Within r2SCAN on r2SCAN+rVV10 geometries, a C atom (bonded to 2 H, and to O and 2 Hf of the surface) of intact adsorbed CH2 on OH-terminated amorphous HfO2 (6.7 OH nm⁻²) (surface coverage 0.84 nm⁻²) (remark: one small patch, and a learned potential made the glass; at best metastable, as a reacted form is lower; a bond of the surface opens) is found to have a Bader charge of C (ground state) of -0.05 e, a Bader charge of C (with the core hole, counting its charge) of -0.73 e and an adsorbate's gain of Bader electrons with the core hole (which overstates the charge transfer) of 0.81.
An O atom (bonded to 1 Ga and 2 Zn; 3.13 Å from the defect) at an O vacancy (charge +2; the missing O was bonded to 1 Ga and 2 Zn; nearest metals Zn at 1.7 Å, Ga at 2.6 Å, Zn at 3.1 Å, Zn at 3.2 Å and Ga at 3.3 Å) in a-Ga-Zn-O (cation ratio Ga:Zn = 1:2) was studied in HSE06 on r2SCAN geometries (remark: such values missed their lab check; a learned potential made the glass), where its quadrupole coupling C_Q of ¹⁷O equals 5.13 MHz.
Tc on Ti's site in tetragonal SrTiO3 in I4/mcm (charge +2, spin 1/2, about C1 symmetry, nucleus: O with 1 Tc at 1.82 Å, 1 Ti at 2.21 Å and 2 Sr at 2.73 Å, 1.82 Å from the atom with the most spin) was studied in DFT-HSE06 (remark: some of the distortion may be the host's own), where its principal ¹⁷O hyperfine value (smallest in size) equals -1.86 MHz, its principal ¹⁷O hyperfine value (middle in size) equals 5.06 MHz, its principal ¹⁷O hyperfine value (largest in size) equals 5.33 MHz and its core-polarization part of the isotropic ¹⁷O hyperfine coupling equals -4.95 MHz.
Within PBEsol ΔSCF on r2SCAN+rVV10 geometries, a Ti atom (in Br2HOTi; bonded to O and 2 Br, and to 2 O of the surface) of the adsorbed product of the step O-TiBr3* + H2O → O-TiBr2(OH)* + HBr (earlier: TiBr4 binds at O-H and loses Br as HBr) on hydroxylated anatase TiO2(001), with 4.7 terminal OH per nm² (coverage 0.78 per nm²) (remark: its lab check passed, but had no case like this; the real surface's full reconstruction is left out; its calibration, in a metal, may not carry over; the product may have lower forms; less sure for a transition metal in a compound) is found to have a core-level Ti 2p3/2 binding energy (from the vacuum level of the adsorbate-free surface, calibrated to one measured line) of 462.48 eV.
An In atom (bonded to 5 O and 1 H; to 5 O without the defect; 2.18 Å from the defect) at interstitial H (charge -1; as H on metal; nearest metals In at 1.8 Å, In at 2.2 Å, In at 2.8 Å, Ga at 3.6 Å and In at 3.6 Å) in a-InGaZnO (In:Ga:Zn = 3:1:1) was studied in DFT-r2SCAN (remark: not checked against measurements; a learned potential made the glass; the structure isn't a minimum in HSE06; usually not the lowest form at this charge; includes a lasting rearrangement of the glass; without the cell's charged background, about 0.2 eV higher per unit of positive charge; with the core hole its sign may differ), where its initial-state In 1s binding-energy shift (relative to its element's mean in the defect-free film) equals -0.16 eV and its initial-state In 1s binding-energy shift (relative to the same atom without the defect) equals 0.10 eV.
Within DFT-r2SCAN, an O atom (bonded to 4 In; 3.70 Å from the defect) at interstitial H (charge +1; as a hydroxyl; nearest metals Ga at 2.2 Å, Ga at 2.5 Å, In at 2.7 Å, In at 2.8 Å and Ga at 2.8 Å) in a-In-Ga-O (cation ratio In:Ga = 2:1) (remark: not checked against measurements; a learned potential made the glass; without the cell's charged background, about 0.2 eV higher per unit of positive charge; with the core hole its sign may differ) is found to have an initial-state O 1s binding-energy shift (relative to its element's mean in the defect-free film) of 0.17 eV and an initial-state O 1s binding-energy shift (relative to the same atom without the defect) of -0.03 eV.
A Si-for-Hf substitution next to an Al-for-Hf substitution (Si_Hf–Al_Hf) in HfZrO4 in Pc, No. 7 (polar orthorhombic phase, Hf and Zr in alternate (001) planes, charge -1, C1 symmetry, local vibrational mode: the highest of 3) was studied in RPBE at r2SCAN's lattice (remark: its lab check passed, but had no case like this), where its harmonic wavenumber equals 888 cm-1.
Re on Sb's site in BiSbTe3 in P2/m (an ordered alloy) was studied in r2SCAN+rVV10 with HSE06 band edges (remark: this method missed its lab check), where its highest stable charge equals 1 e and its lowest stable charge equals 0.00 e.
A Ga atom (bonded to 4 O; 3.90 Å from the defect) at interstitial H (charge -1; as H on metal; nearest metals In at 1.8 Å, In at 2.2 Å, Zn at 2.8 Å, In at 3.2 Å and Ga at 3.4 Å) in amorphous In-Ga-Zn oxide (In:Ga:Zn = 3:2:1) was studied in DFT-r2SCAN (remark: such values missed their lab check; a learned potential made the glass; usually not the lowest form at this charge), where its quadrupole coupling C_Q of ⁷¹Ga equals 7.5 MHz and its field-gradient asymmetry η equals 0.71.
A loss peak (mostly the symmetric N-H stretch of NH2 bonded to Si) in the infrared difference spectrum (after less before, reacting groups only, field normal to the surface, 20 cm-1 line width) of the step N-H* + HfCl4 → N-HfCl3* + HCl on amorphous Si3N4 surface terminated with 4.3 NH2 and 4.3 NH groups per nm² (1.2 nm² surface cell) was studied in r2SCAN+rVV10 (remark: such values missed their lab check in r2SCAN+rVV10; one small patch, and a learned potential made the glass; the product may have lower forms), where its harmonic wavenumber equals 3471 cm-1.
Within DD-PBE0 on HSE06 geometries, a Si-for-Ga substitution next to an O-for-As substitution (Si_Ga–O_As) in GaAs (charge +1, spin 1/2, about C1 symmetry, nucleus: As with 4 Ga at 2.44 to 2.45 Å, 2.45 Å from the atom with the most spin) (remark: this charge is never the stable one; the isotropic part lacks core polarization) is found to have an isotropic ⁷⁵As hyperfine coupling a of 69.7 MHz and an axial ⁷⁵As hyperfine coupling b (A∥ = a + 2b) of 20.0 MHz.
P trapped at a vacancy of Ni in Ni3Al in Pm-3m (P next to 8 Ni and 4 Al, including the vacancy's formation, P taken from P2 gas, removed Ni referred to the pure element) was studied in PBEsol on rescaled r2SCAN geometries (remark: not checked against measurements; run without spin, though r2SCAN would give the crystal moments), where its solution energy (without zero-point energy) equals -2.40 eV and its solution energy (with zero-point energy from r2SCAN) equals -2.38 eV.
A Ga atom (bonded to 5 O; 3.14 Å from the defect) at interstitial H (charge -1; as a hydroxyl; nearest metals Ga at 2.4 Å, Ga at 2.6 Å, Ga at 2.7 Å, Ga at 2.7 Å and Ga at 2.8 Å) in a-In-Ga-O (cation ratio In:Ga = 1:5) was studied in DFT-r2SCAN (remark: such values missed their lab check; a learned potential made the glass; metals trap two of the electrons, and in HSE06 such forms are almost never as stable as charge +1), where its quadrupole coupling C_Q of ⁷¹Ga equals -10.8 MHz and its field-gradient asymmetry η equals 0.19.
a vacuum-separated ZrO2 (001) slab containing 6 cation layers and constructed from the monoclinic structure (space group P21/c) (Ga-doped on Zr sites in a 2×1 cell, 2 Ga and 1 O vacancy per 54 Å² cell, bare, dopants in the middle layers) was studied in r2SCAN+rVV10 (remark: not checked against measurements; the doped film is only metastable; the k-mesh can miss a band edge), where its ionisation energy (face with the higher vacuum level) equals 8.09 eV, its ionisation energy (face with the lower vacuum level) equals 8.02 eV, its electron affinity (face with the higher vacuum level) equals 3.92 eV, its electron affinity (face with the lower vacuum level) equals 3.86 eV and its calculated band gap (counting any surface states) equals 4.16 eV.
A Si atom (bonded to 2 O at 1.63 to 1.64 Å and 2 Si at 2.33 Å; bonded to the added O; 0.6 Å into the Si from the interface) at a Si dangling bond (backed by two Si and one O) with added OH (charge 0; 0.4 Å into the amorphous HfO2 from the interface) in a stack of HfO2 film on the Si(001) substrate was studied in HSE06 ΔSCF (remark: atoms' shifts narrowly missed their lab check; one small model of the interface; the frozen core made Si's shifts 12% too large in test molecules), where its core-level Si 2p binding-energy shift (relative to the same atom without the defect) equals 0.43 eV.
Within HISS, a regular Si-Si bond near the interface of SiO2 on Si0.75Ge0.25(001) strained to Si (1.6 Å into the Si0.75Ge0.25 from interface 1) (remark: one site in one model; one charge is only metastable; the same calculation in HSE06 missed its lab check) is found to have a transition level above valence band of Si0.75Ge0.25 (+2/+1) of -0.19 eV, a transition level above valence band of Si0.75Ge0.25 (+2/0) of -0.61 eV and a transition level above valence band of Si0.75Ge0.25 (+1/0) of -1.02 eV.